Computed values

InGaZnO4 (amorphous, low density, 5.24 g/cm³), O atom (of those within 4 Å) whose 1s level changes most at an O vacancy (charge +2) by r2SCAN with half a core hole (remark: such values missed their lab check; a learned potential made the glass; some sites aren't minima in HSE06; most sites include a lasting rearrangement of the glass) → shift of the centroid of the O K-edge absorption (relative to the same atom without the defect, mean over 35 sites) -0.20 eV, shift of the centroid of the O K-edge absorption (relative to the same atom without the defect, lowest of 35 sites) -0.91 eV, shift of the centroid of the O K-edge absorption (relative to the same atom without the defect, highest of 35 sites) 0.38 eV, scatter (1σ) of the shift of the centroid of the O K-edge absorption (over 35 sites) 0.29 eV, shift of the centroid of the O K-edge absorption (relative to the same atom without the defect, mean over the 3 sites where it's bonded to 1 Ga and 2 Zn) -0.15 eV, shift of the centroid of the O K-edge absorption (relative to the same atom without the defect, mean over the 3 sites where it's bonded to 2 In and 1 Ga) -0.17 eV
Si3H8* dissociation into SiH3SiH2* and SiH3* on the Si/Ti-terminated Ti5Si3(0001) surface by RPBE//rev-vdW-DF2 (remark: not checked against measurements; the program warned about an electronic state) → reaction energy (each species adsorbed separately) -1.73 eV
atomic H adsorbed on Si-terminated CoSi2(111) precovered with 6.1 Si per nm², 1.49 nm² cell by rev-vdW-DF2 (remark: this method missed its lab check on clean surfaces; the surface itself rearranges; the clean surface's cell may differ in width) → change in adsorption energy from the clean surface (positive if weaker) -0.20 eV
the gas-phase silylation NiCl2 + Si2Cl6 → Ni(SiCl3)Cl + SiCl4 by ωB97X-D3(BJ) → Si-Cl distance (new bond in the second product) 2.02 Å, Si-Cl Mayer bond order (new bond in the second product) 1.25, Hirshfeld charge on the Si in the second product 0.34 e
monoclinic HfO2 (space group P2_1/c, no. 14), complex formed by C substituting for O and Si substituting for Hf, 4-fold Hf-coordinated O site, mean distance 2.20 Å, total magnetic moment 0 μB for q = 0 and 1 μB for q = -1 by DD-r2SCAN (remark: it has rearranged away from the named sites; one charge is never the lowest (negative U)) → transition level above valence band (0/-1) 3.63 eV, transition level below conduction band (0/-1) 2.95 eV
P-doped wurtzite AlN (8.33% anion substitution), σ = 0, Al48P4N44 cell, uniform +P → layered hexagonal → −P switching by GGA-PBEsol (remark: not checked against measurements) → switching barrier 316.6 meV per formula unit, energy of the reversed state relative to the start, with the dopants left in place 0.0 meV per formula unit, spontaneous polarization (half the charge switched along c) 126.1 μC/cm²
the gas-phase reaction Ti(OMe)3(SMe) → Ti(OMe)3 + SMe by a collision-limit estimate on ωB97M(2)//PBE0-D3(BJ) (remark: not checked against measurements) → log10 of an upper bound on the high-pressure rate constant in s⁻¹ (200 °C) -12.3, log10 of an upper bound on the high-pressure rate constant in s⁻¹ (300 °C) -6.8, log10 of an upper bound on the high-pressure rate constant in s⁻¹ (400 °C) -2.9
Ga2O3 (amorphous), O atom (bonded to 3 Ga; 3.05 Å from the defect) at an O vacancy (charge 0; the missing O was bonded to 3 Ga; nearest metals Ga at 1.4 Å, Ga at 1.5 Å, Ga at 2.8 Å, Ga at 3.2 Å and Ga at 3.3 Å) by r²SCAN (remark: such values missed their lab check; a learned potential made the glass) → quadrupole coupling C_Q of ¹⁷O 6.07 MHz, field-gradient asymmetry η 0.70
beta-Si3N4 (0001) (clean surface), Si atom (bonded to 4 F, and to N of the surface) of intact adsorbed SiF4, surface coverage 0.67 nm⁻² by r2SCAN ΔSCF on r2SCAN+rVV10 geometries (remark: its lab check passed, but had no case like this; the surface is metastable, as it has a lower form; partly dissociated, with a bond stretched by over 18%; at best metastable, as a reacted form is lower) → core-level Si 2p3/2 binding energy (from the vacuum level of the adsorbate-free surface, calibrated to one measured line) 110.87 eV, core-level Si 2p3/2 binding-energy shift (relative to the substrate's own line) 4.06 eV, initial-state part of the Si 2p3/2 shift (relative to the substrate's own line) 3.27 eV, final-state (screening) part of the Si 2p3/2 shift (relative to the substrate's own line) 0.79 eV
transition state in the aqueous oxidation of the Ge-Ge bond of Ge(GeH3)2(OH)-GeH3 (a cluster model of germanium) by H2O2 with HCl, 3 further explicit waters, etchant at 1 mol/L, its parts already together, one-step oxidation; at this point: 2 Ge-O bonds form, Ge-Ge breaks and O-O breaks by B3LYP-D4/C-PCM → Ge-Ge distance (bond to the leaving group) 2.490 Å, magnitude of the imaginary frequency 35 cm-1, Ge-O distance (forming bond) 2.166 Å, angle between the forming bond and the bond to the leaving group 71 degrees
Ru (space group P6_3/mmc, no. 194), atomic silicon adsorbed on the (0001) surface, (01-19) vicinal slab, no reconstruction, alternating A/B steps, avg. terrace width 10.5 Å, coverage: 1 Si per 8.1 Å of step, site: B step (close-packed, triangular microfacet), Si-Ru bonds: 1 edge + 1 terrace + 2 foot by GGA-PBEsol → height above the unrelaxed step edge -0.22 Å, offset from the unrelaxed step edge towards the lower terrace 2.02 Å, shortest Si-Ru distance 2.28 Å
amorphous In-Ga-O with In:Ga = 2:1, Ga atom (neighbours O at 1.80, 1.84, 1.85 and 1.97 Å; nearest metal In at 3.10 Å), non-defective cell, melt-quench realization 5 by LAK ΔSCF on r2SCAN geometries (remark: not checked against measurements; a learned potential made the glass) → core-level Ga 2p binding-energy shift (relative to its element's mean in the defect-free film) 0.03 eV